Calculated properties

[r2SCAN+U] CaCo3V4O12 [P1]: single-crystal elastic constant C44 = 93.5 GPa, single-crystal elastic constant C55 = 102 GPa, single-crystal elastic constant C66 = 111 GPa, single-crystal elastic constant C14 = 2.0 GPa, single-crystal elastic constant C15 = -5.5 GPa, single-crystal elastic constant C16 = -5.1 GPa
[r2SCAN+rVV10] ScTl2SbTe4 [P2/m]: mean net atomic charge of Tl from Bader analysis = 0.46 e, mean net atomic charge of Sc from Bader analysis = 1.69 e, mean net atomic charge of Sb from Bader analysis = 0.69 e, mean net atomic charge of Te from Bader analysis = -0.82 e
[r2SCAN+rVV10] C8H12Ag2N4O6S [C2/c]: single-crystal elastic constant C44 = 4.7 GPa, single-crystal elastic constant C55 = 8.4 GPa, single-crystal elastic constant C66 = 33.5 GPa, single-crystal elastic constant C15 = -3.7 GPa, single-crystal elastic constant C25 = -1.4 GPa, single-crystal elastic constant C35 = -5.6 GPa
[DFT-r2SCAN] intermetallic YPt2ZnGa2 [P-3m1]: plasma frequency = 5.90 eV, rms Fermi velocity ⟨v_F²⟩^(1/2) = 7.84 ×10⁵ m/s, product of electrical resistivity ρ and carrier mean free path λ = 11.7 ×10⁻¹⁶ Ω m², lowest plasma frequency ωp = 4.51 eV, ħω_p (max) = 6.49 eV, ρλ along the most favorable axis = 10.2 ×10⁻¹⁶ Ω m²
[r2SCAN+rVV10] GeAs4Te7 [P-3m1]: G = 25.9 GPa, Young's modulus (Y) = 63.1 GPa, Poisson coefficient = 0.22, ρ_calc = 6.30 g/cm^3, hydrostatic bulk modulus = 33.4 GPa, universal anisotropy index A^U = 1.9
[DFT-r2SCAN] CaMgSc4S8 (calcium magnesium scandium sulfide) [R3m]: formation energy = -2.06 eV/atom
[DFT-r2SCAN] Sr2CoB10 (strontium cobalt boride) [Pbam]: G = 144 GPa, Young's modulus (Y) = 333 GPa, Poisson coefficient = 0.15, ρ_calc = 4.15 g/cm^3, hydrostatic bulk modulus = 160 GPa, universal anisotropy index A^U = 0.20
[DFT-r2SCAN] Ta2FeCo [Amm2]: CIE L* = 80, CIE 1976 a* coordinate = 0.00, colour coordinate b* = 1, CIELAB chroma C* = 1
[r2SCAN+rVV10 shifted to the HSE06 gap] K7O2Br3 [I4/mmm]: n⊥c (λ = 589 nm) = 1.68, index of refraction along c at a wavelength of 589 nm = 1.69
[DFT-r2SCAN] intermetallic Ti5CoGa4 [P4/mmm]: electronic density of states at the Fermi level N(EF) = 0.62 per eV per atom
[r2SCAN+rVV10] RbCuPuTe2Se [P21/m]: magnitude of the Cu quadrupole coupling constant = 12.0 MHz, highest pure quadrupole resonance frequency of copper = 6.30 MHz, Se-site Vzz = -0.85 ×10²¹ V/m², EFG asymmetry parameter η at the Se site = 0.87
[DFT-r2SCAN] intermetallic Mg2MnPd8 [C2/m]: incompressibility = 144 GPa
[r2SCAN+rVV10] MnNbS4 (manganese niobium sulfide) [P2/m]: single-crystal elastic constant C44 = 6.8 GPa, single-crystal elastic constant C55 = 5.3 GPa, single-crystal elastic constant C66 = 41.4 GPa, single-crystal elastic constant C15 = 1.7 GPa, single-crystal elastic constant C25 = 0.3 GPa, single-crystal elastic constant C35 = 0.2 GPa
[DFT-r2SCAN] ScHfPd2Al4 [Amm2]: real part of the dielectric function at 633 nm = -1.5, ε2 at 633 nm = 21
[DFT-r2SCAN] intermetallic Ni3Ga [P63/mmc]: mean net atomic charge of Ni from Bader analysis = -0.14 e, mean net atomic charge of Ga from Bader analysis = 0.42 e
[r2SCAN+rVV10] Eu(OH)Br·2H2O [P4/nmm]: ΔE_hull = 0.0 meV/atom, cohesive energy of the solid = 3.92 eV/atom, ρ_calc = 4.43 g/cm^3
[r2SCAN+rVV10] Rb2S2 (rubidium sulfide) [P-62m]: single-crystal elastic constant C11 = 32.4 GPa, single-crystal elastic constant C12 = 18.8 GPa, single-crystal elastic constant C13 = 14.3 GPa, single-crystal elastic constant C33 = 22.1 GPa, single-crystal elastic constant C44 = 11.7 GPa
[DFT-r2SCAN] intermetallic Sc3CoSn2 [Pnma]: volume per atom = 21.1 Å3/atom
[r2SCAN+U] Na2Co(SeO4)2·2H2O [P-1]: site-averaged Co spin moment (incl. induced contributions) = 3 Bohr magnetons
[DFT-r2SCAN] Sr2MgWO6 (strontium magnesium tungsten oxide) [P21/c]: magnitude of the Mg quadrupole coupling constant = 0.442 MHz, highest pure quadrupole resonance frequency of magnesium = 0.124 MHz, W-site Vzz = 1.47 ×10²¹ V/m², EFG asymmetry parameter η at the W site = 0.45
[DFT-r2SCAN] Nb2S3 (niobium sulfide) [C2/m]: single-crystal elastic constant C46 = -35.2 GPa
[DFT-r2SCAN] HfAlSi (hafnium aluminum silicide) [Cmcm]: spectral reflectance R(λ) at 450 nm = 54 %, spectral reflectance R(λ) at 550 nm = 49 %, spectral reflectance R(λ) at 633 nm = 46 %, spectral reflectance R(λ) at 650 nm = 46 %
[DFT-r2SCAN] Cu6GaGe [Pmm2]: mean net atomic charge of Cu from Bader analysis = -0.02 e, mean net atomic charge of Ga from Bader analysis = 0.22 e, mean net atomic charge of Ge from Bader analysis = -0.09 e
[r2SCAN+rVV10] Sr2MnAs2 (strontium manganese arsenide) [Ibam]: maximum integrated spin magnetization within an atomic sphere = 3.97 Bohr magnetons
[DFT-r2SCAN] RaAg6F12 [R-3m]: CBM effective mass = 1.70 m0
[r2SCAN shifted to the HSE06 gap] PmLaO2Cl2 [P4mm]: n∞ = 1.97, ε_inf = 3.87, refractive index at 589 nm = 2.00, zero-frequency electronic birefringence Δn(0) = 0.034, birefringence at 589 nm = 0.036, constringence = 45
[DFT-r2SCAN] intermetallic Sr12Cu6In [Im-3]: real part of the dielectric function at 633 nm = -5.4, ε2 at 633 nm = 13
[r2SCAN+U] SrCaMnP2O8 [P-1]: single-crystal elastic constant C24 = -1.9 GPa, single-crystal elastic constant C25 = 3.7 GPa, single-crystal elastic constant C26 = 5.6 GPa, single-crystal elastic constant C34 = 11.6 GPa, single-crystal elastic constant C35 = 10.8 GPa, single-crystal elastic constant C36 = 4.7 GPa
[DFT-r2SCAN] Sc6PSe3S2 [C2/m]: unscreened free-carrier plasma energy ħω_p = 3.35 eV, minimum Drude plasma frequency over polarization directions = 2.45 eV, lowest bulk plasmon energy = 11.05 eV, LSPR quality factor −ε′/ε″ (λ = 633 nm) = 0.57, solar absorptance αs (opaque) = 49 %, T_vis of a 10 nm film = 69 %
[DFT-r2SCAN] Na3CoMn3S8 [R-3m]: Na-site Vzz = -0.79 ×10²¹ V/m², EFG asymmetry parameter η at the Na site = 0.32, magnitude of the Na quadrupole coupling constant = 1.99 MHz, highest pure quadrupole resonance frequency of sodium = 1.01 MHz, Co-site Vzz = -0.47 ×10²¹ V/m², EFG asymmetry parameter η at the Co site = 0.18
[r2SCAN+rVV10 shifted to the HSE06 gap] BaCsPS4 [Pnma]: refractive index n along [100] at λ = 589 nm = 2.12, refractive index nb at 589 nm = 2.15, index of refraction along c at a wavelength of 589 nm = 2.14
[r2SCAN+rVV10 shifted to the HSE06 gap] RbPmTe2 [R-3m]: n⊥c (λ = 589 nm) = 2.89, index of refraction along c at a wavelength of 589 nm = 2.58